First-principles data

| compound | functional | remark | result |
|---|---|---|---|
| amorphous As6Ge22Se23Te49 | r²SCAN with HSE06's shift | a learned potential made the glass; this method failed a lab check: Tauc gap, between like materials | calculated optical band gap (Tauc) 0.756 eV |
| amorphous Al2O3-Ta2O5-HfO2-SiO2 (26.4 mol% SiO2, 20.1 mol% Al2O3 and 18.8 mol% Ta2O5, balance HfO2) | r²SCAN with HSE06's shift | a learned potential made the glass | calculated optical band gap (Tauc) 5.16 eV; refractive index n at λ = 633 nm 1.862 |
| amorphous Hf36Al28Zr23Sc13 oxide | r²SCAN with HSE06's shift | a learned potential made the glass | calculated optical band gap (Tauc) 5.41 eV; refractive index n at λ = 633 nm 2.048 |
| amorphous Ge21Sb13Te45S21 | r²SCAN with HSE06's shift | a learned potential made the glass; this method failed a lab check: Tauc gap, between like materials | calculated optical band gap (Tauc) 0.833 eV |
| amorphous Al0.54Sr0.46OxNy (N/(N+O) = 0.43) | r²SCAN with HSE06's shift | a learned potential made the glass | calculated optical band gap (Tauc) 3.29 eV; refractive index n at λ = 633 nm 1.954 |
| amorphous Ca0.35Al0.33Si0.32OxNy (N/(N+O) = 0.25) | r²SCAN with HSE06's shift | a learned potential made the glass | calculated optical band gap (Tauc) 5.15 eV; refractive index n at λ = 633 nm 1.771 |
| amorphous Sb41Ge24Te35 | r²SCAN with HSE06's shift | a learned potential made the glass; this method failed a lab check: Tauc gap, between like materials | calculated optical band gap (Tauc) 0.257 eV |
| amorphous Si68Ca32 oxynitride with 60% N | r²SCAN with HSE06's shift | a learned potential made the glass | calculated optical band gap (Tauc) 4.90 eV; refractive index n at λ = 633 nm 1.882 |
| amorphous As25Se46Si29 | r²SCAN with HSE06's shift | a learned potential made the glass; this method failed a lab check: Tauc gap, between like materials | calculated optical band gap (Tauc) 1.95 eV |
| amorphous Si0.78Sr0.22OxNy (N/(N+O) = 0.59) | r²SCAN with HSE06's shift | a learned potential made the glass | calculated optical band gap (Tauc) 4.57 eV; refractive index n at λ = 633 nm 1.816 |
| amorphous B2O3-SiO2-BaO (29.2 mol% SiO2 and 24.8 mol% BaO, balance B2O3) | r²SCAN with HSE06's shift | a learned potential made the glass | calculated optical band gap (Tauc) 6.81 eV; refractive index n at λ = 633 nm 1.569 |
| amorphous Hf52Ti48 oxide | r²SCAN with HSE06's shift | a learned potential made the glass | calculated optical band gap (Tauc) 4.16 eV; refractive index n at λ = 633 nm 2.271 |